r2SCANh gives lanthanum oxysulfate in C2/c a formation energy per atom of -3.0 eV/atom.
r2SCAN+rVV10 gives SbTe4Y5 in I4/m a formation energy per atom of -1.5 eV/atom.
r2SCAN+rVV10 gives Cu2RbSe4Ta in Ama2 a formation energy per atom of -0.9 eV/atom.
r2SCAN+rVV10 gives Au3In4La in P4/mmm a formation energy per atom of -0.5 eV/atom.
HSE predicts that YTiSbO6 in P312 has a formation energy per atom of -2.7 eV/atom.
r2SCAN+rVV10 gives silver(I) selenide in Pnma a formation energy per atom of -0.1 eV/atom. When Ag2Se (P212121) is measured, the formation enthalpy is -38 kJ/mol (298 K).
r2SCANh predicts that CuNbN2 in R-3m has a formation energy per atom of -0.6 eV/atom.
r²SCAN gives Fe2Ga in Pnma a formation energy per atom of -0.1 eV/atom.
HSE06+D3 predicts that LiS2Sb in R-3 has a formation energy per atom of -0.8 eV/atom.
r2SCAN+U predicts that CaCr3(P2O7)2 in P21/c has a formation energy per atom of -2.5 eV/atom.
r²SCAN gives Ni4Rh in I4/m a formation energy per atom of 0.0 eV/atom.
r²SCAN gives F6PdTi in R-3 a formation energy per atom of -2.8 eV/atom.
r2SCAN+rVV10 predicts that Ga2GeO5 in Pnnm has a formation energy per atom of -2.0 eV/atom.
r2SCAN+rVV10 predicts that alpha-calcium pentafluoroaluminate has a formation energy per atom of -4.1 eV/atom.
r2SCAN+U gives O8Si2V3 in Pc a formation energy per atom of -2.7 eV/atom.
r²SCAN gives Ag6MgSn in Pmm2 a formation energy per atom of 0.0 eV/atom.
r²SCAN predicts that GaLaZn in P6_3/mmc has a formation energy per atom of -0.6 eV/atom.
r2SCAN+rVV10 predicts that SrPdTeO6 in P312 has a formation energy per atom of -1.6 eV/atom.
r²SCAN predicts that B5Lu3O12 in Pmna has a formation energy per atom of -3.1 eV/atom.
r²SCAN gives clinobarylite (BaBe2O7Si2) a formation energy per atom of -3.2 eV/atom.
r²SCAN predicts that Cu2Ni7 in I4/mmm has a formation energy per atom of 0.0 eV/atom.
r2SCAN+rVV10 gives AlAuSe2 in I-42d a formation energy per atom of -0.5 eV/atom.
r²SCAN predicts that melilite-type BeCa2O7Si2 has a formation energy per atom of -3.2 eV/atom.
r²SCAN gives CNb2Si in P6_3/mmc a formation energy per atom of -0.6 eV/atom.
r2SCAN+U gives AlVMoO7 in Pnma a formation energy per atom of -2.4 eV/atom.
r²SCAN predicts that GaGe5NiSc2 in Amm2 has a formation energy per atom of -0.4 eV/atom.
r²SCAN gives As2Sc3Te in I4/mmm a formation energy per atom of -1.5 eV/atom.
r²SCAN gives OSeZn2 in I-42d a formation energy per atom of -1.1 eV/atom.
r²SCAN predicts that Nd6Zn5 in Immm has a formation energy per atom of -0.3 eV/atom.
r²SCAN predicts that chromium gallium carbide in P6_3/mmc has a formation energy per atom of -0.1 eV/atom.
r²SCAN gives stannite Cu2GeHgS4 a formation energy per atom of -0.4 eV/atom.
r2SCAN+rVV10 gives PbBi2Nb2O9 in I4/mmm a formation energy per atom of -2.2 eV/atom.